| Crystal | Symmetry | System | Method | Cohesive energy [eV/atom] | observed |
|---|---|---|---|---|---|
| tetragonal SbAlO2S | P4mm | - | AFQMC | 4.736 | - |
| rhombohedral KIO3 | R3m | - | AFQMC | 3.082 | - |
| cubic BeO | F-43m | - | AFQMC | 6.166 | BeO (P63mc): cohesive energy 6.12 eV per atom (heats of formation) |
| wurtzite AlP | P63mc | - | AFQMC | 4.313 | AlP (zincblende, F-43m): cohesive energy 4.29 eV per atom |
| tetragonal GaB2As3 | I-4m2 | - | AFQMC | 4.054 | - |
| CaSe | F-43m | - | AFQMC | 4.165 | CaSe (Fm-3m): cohesive energy 185 kcal/mol, or 4.01 eV per atom (six-coordinate structure) |
| rhombohedral ZnHOF | R3m | R3m symmetry prior to optimization | AFQMC | 3.687 | - |
| trigonal GeBr2 | P-3m1 | - | AFQMC | 2.821 | - |
| monoclinic AlSeF | C2/m | - | AFQMC | 4.464 | - |
| monoclinic Li2Ga2S3Se | C2 | - | AFQMC | 3.790 | - |
| triclinic InPSSe3 | P1 | - | AFQMC | 3.193 | - |
| AlSH | P1 | - | AFQMC | 3.697 | - |
| orthorhombic Ba2CaF6 | Immm | - | AFQMC | 5.352 | - |
| K3H2F | I4/mmm | - | AFQMC | 2.515 | - |
| SbS2 | C2/m | - | AFQMC | 3.178 | - |
| trigonal Mg2STe | P3m1 | - | AFQMC | 3.463 | - |
| LiSr2AuO4 | P4/mmm | - | AFQMC | 4.500 | - |
| rhombohedral Ba2TeBr2 | R-3m | - | AFQMC | 4.085 | - |
| Ni2In-type CaF2 | - | - | AFQMC | 5.202 | CaF2 (Fm-3m): cohesive energy 1548 kJ/mol, or 5.348 eV per atom |
| tetragonal GeSi5 | I-4m2 | - | AFQMC | 4.638 | - |
| Rb2TlKH4 | Cmmm | - | AFQMC | 1.812 | - |
| CaBePH | P3m1 | - | AFQMC | 3.666 | - |
| trigonal GaSF | P3m1 | - | AFQMC | 3.913 | - |
| wurtzite GaN | P6_3mc | - | AFQMC | 4.607 | cohesive energy 203 kcal/mol, or 4.4 eV per atom (heat of atomisation at 298 K) |